{"formula": "BaIn", "sg": "Cmcm, No. 63", "xc": "r²SCAN+rVV10", "plasma frequency ωp along a [eV]": 1.89, "unscreened plasma frequency along b [eV]": 1.98, "ωp (E ∥ c) [eV]": 2.12, "highest Drude plasma frequency along any direction [eV]": 2.12}
{"formula": "ordered Ta0.75Nb0.25", "sg": "Fm-3m, No. 225", "xc": "r²SCAN+rVV10", "plasma frequency ωp along a [eV]": 8.82, "unscreened plasma frequency along b [eV]": 8.82, "ωp (E ∥ c) [eV]": 8.82, "highest Drude plasma frequency along any direction [eV]": 8.82}
{"formula": "Nb3C2", "sg": "P-3m1", "xc": "r²SCAN+rVV10", "plasma frequency ωp along a [eV]": 4.72, "unscreened plasma frequency along b [eV]": 4.72, "ωp (E ∥ c) [eV]": 3.20, "highest Drude plasma frequency along any direction [eV]": 4.72}
{"formula": "In3Te2S2", "sg": "C2/m, No. 12", "xc": "r²SCAN+rVV10", "plasma frequency ωp along a [eV]": 2.62, "unscreened plasma frequency along b [eV]": 3.53, "ωp (E ∥ c) [eV]": 3.89, "highest Drude plasma frequency along any direction [eV]": 3.89}